Crystal & Space group & Theory & Remark & K$_0$ [GPa] \\
\hline
Zr$_2$ZnIn & I4/mmm, No. 139 & MACE-MPA-0 (machine-learned potential) & - & 90 \\
CsAgTe & P63/mmc & PBEsol & - & 27 \\
Fe$_3$Pt$_6$Mn$_2$Ni & C2/m, No. 12 & MACE-MPA-0 (machine-learned potential) & not the ground state & 191 \\
Ba$_2$ZrPdO$_6$ & Fm-3m, No. 225 & MACE-MPA-0+D3(BJ) (machine-learned potential) & - & 141 \\
Ca6SeTe2S3 & C2 & PBEsol & - & 51 \\
HfZr$_3$V$_4$N$_4$ & I4mm, No. 107 & PBEsol & - & 236 \\
Ta$_4$W$_3$Al & Pmmm, No. 47 & MACE-MPA-0 (machine-learned potential) & - & 253 \\
PdPt$_2$Al$_3$ & P4/mmm, No. 123 & PBEsol & - & 191 \\
NiNbAl$_2$ & P4/mmm, No. 123 & PBEsol & - & 160 \\
Mg$_2$Os$_2$P & P4/mbm, No. 127 & PET-OMat-S (machine-learned potential) & - & 144 \\
Y2InTaO7 & Ama2 & MACE-MPA-0 (machine-learned potential) & - & 131 \\
ZrIrLiAl & F-43m, No. 216 & r2SCAN & - & 145 \\
Zr$_2$RhZn & Fm-3m, No. 225 & HSE06 & - & 142 \\
HfTi3C2As2 & P3m1 & PBEsol & - & 180 \\
Rh2PtCu3 & Amm2 & PBEsol & - & 223 \\
ZrMoN & P4/nmm, No. 129 & HSE06 & - & 269 \\
TiPdCuGa & F-43m, No. 216 & HSE06 & - & 158 \\
BaCaAg2Zn2 & P-3m1 & PET-MAD-S 1.6 (machine-learned potential) & - & 40 \\
CaMg$_2$PAs & P3m1, No. 156 & PBEsol & - & 57 \\
Y$_2$Co$_2$RhPb & C2/m, No. 12 & PET-OMat-S (machine-learned potential) & - & 107 \\
Ni$_2$CuAuSn$_8$ & I4/mmm, No. 139 & PET-OMat-S (machine-learned potential) & - & 70 \\
lithium thioindate & I4$_1$/amd, No. 141 & SevenNet-l3i5 (machine-learned potential) & - & 48 \\
Ca6SnSe2S6 & Fm-3m & PET-OMat-S (machine-learned potential) & - & 47 \\
Ca$_3$PdAg$_2$ & P4/mmm, No. 123 & HSE06 & - & 41 \\
Ta5Mo & Cmmm & PET-OMat-S (machine-learned potential) & - & 196 \\
TiVW & I4mm, No. 107 & PBEsol & - & 188 \\
Pb2ZnSSe2 & P-3m1 & PBEsol & - & 64 \\
TiNbAl$_4$ & F-43m, No. 216 & r2SCAN & - & 137 \\
HfOHI & R-3m, No. 166 & rVV10 & - & 55 \\
HfSnO4 & P21/c & PET-OMAD-S (machine-learned potential) & - & 199 \\
MgAuAgIn & F-43m & MACE-MPA-0 (machine-learned potential) & - & 70 \\
HgZn$_4$S$_4$Te & R3m, No. 160 & PET-MAD-S 1.6 (machine-learned potential) & - & 63 \\